Computed values

Compound	Symmetry	System	Method	Remark	Result
orthorhombic Ni8As6BiSb	#42	uniaxial [001] strain of -1.5%	PBE	-	density of states within about 0.4 eV of the Fermi level 0.600 states/eV per atom; energy relative to the unstrained cell 1.095 meV/atom; uniaxial stress, positive in tension -1.517 GPa
Sn2Ge2SeTe3	-	nanosheet, under an in-plane biaxial strain of +0.8%	HSE03	doubtful	ionization energy 4.17 eV
trigonal ordered In0.5Ga0.5P	#156	(0001) in-plane biaxial strain of -4.5%	GFN1-xTB (tight binding)	-	lowest optical phonon at the zone centre (negative if imaginary) 34.94 cm⁻¹
orthorhombic HgZnPI	#25	(001) in-plane biaxial strain of -1%	PET-OMAD-S (machine-learned potential)	-	volume 27.7 Å³/atom
trigonal TiMoN2	#164	(0001) in-plane biaxial strain of +1.5%	AM05	-	mean Fermi velocity 3.210 10⁵ m/s
ZrSe2	-	nanosheet, uniaxial strain of +6% in the sheet plane, transverse to the shortest primitive vector	r2SCAN	-	ionization energy 5.86 eV
tetragonal Sr2RuNbO6	#87	(001) in-plane biaxial strain of -1.5%	PBEsol+D3(BJ)-ATM	-	net moment 0.10 μB/atom
orthorhombic BC2N	#17	(010) in-plane biaxial strain of -2.4%	r2SCAN	-	mean electronic relative permittivity 5.430